Calculated properties

copper (Cu) (No. 225), interstitial H paired with Ti substituting for Cu, 108-site supercell, pair separation 4.05 Å, 1 common host neighbor, H coordinated by 6 Cu | PBEsol on rescaled r²SCAN geometries (remark: not checked against measurements) | E_bind (> 0 attractive, < 0 repulsive) 0.020 eV
Al (Fm-3m), Ru-O pair (Ru on Al's site and interstitial O), 108-site supercell, 2.23 Å apart, sharing no host neighbours, O beside 3 Al | RPBE on rescaled r²SCAN geometries (remark: not checked against measurements; takes r2SCAN's k-mesh correction, which is too large for this functional) | E_bind (> 0 attractive, < 0 repulsive) -0.616 eV